DFT results

Compound & Case & Method & Remark & Result \\
\hline
reaction Ti(CH3)Cp2* → TiCp2* + CH3* on Al-terminated Al3Ti(110) & - & optB88-vdW//rev-vdW-DF2 & the same calculation in rev-vdW-DF2 missed its lab check; only an estimate, as no saddle converged; the top lies below the separated reactants or products & energy barrier for the surface reaction from the adsorbed initial state 0.20 eV \\
the reaction RhI2* → RhI* + I* on Rh(111) & - & optB88-vdW//rev-vdW-DF2 & the same calculation in rev-vdW-DF2 missed its lab check; the saddle has no imaginary mode on a rigid slab & energy barrier for the surface reaction from the adsorbed initial state 0.33 eV \\
NH$_{2}$N(ads) → NHN(ads) + H(ads) on the Ir(211) surface & - & r2SCAN+rVV10//rev-vdW-DF2 & the same calculation in rev-vdW-DF2 missed its lab check & energy barrier for the surface reaction from the adsorbed initial state 0.84 eV \\
CH$_{3}$C(CH)C(CH$_{2}$)CH$_{3}$(ads) → CH$_{3}$C(CH)C(CH)CH$_{3}$(ads) + H(ads) on the Ru(10$\bar{1}$1) surface & - & rev-vdW-DF2 & this method missed its lab check & energy barrier for the surface reaction from the adsorbed initial state 0.30 eV \\
AlH$_{2}$F_ad → AlH$_{2}$_ad + F_ad on Al-terminated γ-TiAl (110) & - & optB88-vdW//rev-vdW-DF2 & the same calculation in rev-vdW-DF2 missed its lab check; a bond is so stretched that an adsorbate may be little more than its pieces & energy barrier for the surface reaction from the adsorbed initial state 0.56 eV \\
the reaction MoOI* → MoO* + I* on Mo(321) & - & rev-vdW-DF2 & this method missed its lab check; an earlier saddle may be higher & energy barrier for the surface reaction from the adsorbed initial state 0.11 eV \\
the reaction cyclo[CH(SiH2)CHCHCHCH]* → cyclo[CH(SiH)CHCHCHCH]* + H* on Si-terminated hexagonal MoSi2(10-11) & - & r2SCAN+rVV10//rev-vdW-DF2 & the same calculation in rev-vdW-DF2 missed its lab check & energy barrier for the surface reaction from the adsorbed initial state 0.04 eV \\
CH$_{3}$NCH(ads) → CH$_{2}$NCH(ads) + H(ads) on Si-terminated NiSi$_{2}$(111) & - & optB88-vdW//rev-vdW-DF2 & the same calculation in rev-vdW-DF2 missed its lab check & energy barrier for the surface reaction from the adsorbed initial state 1.09 eV \\
the reaction Mo(NH)(CO)2* → Mo(NH)(CO)* + CO* on Mo/N-terminated β-Mo2N(001) & - & optB88-vdW//rev-vdW-DF2 & the same calculation in rev-vdW-DF2 missed its lab check & energy barrier for the surface reaction from the adsorbed initial state 0.52 eV \\
SiClI$_{2}$* → SiI$_{2}$* + Cl* on the Si-terminated C54-TiSi$_{2}$(111) surface & - & RPBE//rev-vdW-DF2 & - & energy barrier for the surface reaction from the adsorbed initial state 0.21 eV \\
reaction Ni(iPr-dad)* → Ni(CH3CH(CH3)NCHCHNC(CH3)CH3)* + H* on Ni(111) & iPr-dad: 1,4-diisopropyl-1,4-diazabutadiene & rev-vdW-DF2 & this method missed its lab check & energy barrier for the surface reaction from the adsorbed initial state 0.56 eV \\
the reaction TiH(NH2)Cl* → TiHCl* + NH2* on N/Ti-terminated TiN(100) & - & RPBE//rev-vdW-DF2 & - & energy barrier for the surface reaction from the adsorbed initial state 1.56 eV \\
decomposition of chemisorbed or physisorbed Al(CH$_{3}$)F$_{2}$ to surface-bound Al(CH$_{3}$)F and F on Al/Co-terminated CoAl(110) & - & rev-vdW-DF2 & this method missed its lab check & energy barrier for the surface reaction from the adsorbed initial state 0.60 eV; apparent activation barrier, referenced to the gas-phase reactant -1.07 eV \\
reaction Ni(Me-amd)* → Ni* + Me-amd* on Al/Ni-terminated NiAl(110) precovered with 4.3 CN per nm² & 0.94 nm² cell, Me-amd: N,N'-dimethylacetamidinate & RPBE//rev-vdW-DF2 & the surface itself rearranges; the saddle has no imaginary mode on a rigid slab; the layer rearranges into a higher form than its reference, and a lower one may exist; the search may have missed a lower arrangement of the layer & energy barrier for the surface reaction from the adsorbed initial state 0.18 eV \\
CH$_{3}$C(CH$_{3}$)O(ads) → CH$_{3}$CCH$_{3}$(ads) + O(ads) on the W(110) surface & - & rev-vdW-DF2 & this method missed its lab check & energy barrier for the surface reaction from the adsorbed initial state 0.21 eV; apparent activation barrier, referenced to the gas-phase reactant -1.75 eV \\
Co(CH$_{3}$CH(CH$_{3}$)NC(CH$_{2}$)NCH(CH$_{3}$)CH$_{3}$)* → Co* + CH$_{3}$CH(CH$_{3}$)NC(CH$_{2}$)NCH(CH$_{3}$)CH$_{3}$* on the Si-terminated CoSi$_{2}$(111) surface & - & optB88-vdW//rev-vdW-DF2 & the same calculation in rev-vdW-DF2 missed its lab check; the saddle has no imaginary mode on a rigid slab; DFT didn't follow the whole path; the saddle is mainly another motion than the bond's breaking & energy barrier for the surface reaction from the adsorbed initial state 1.12 eV \\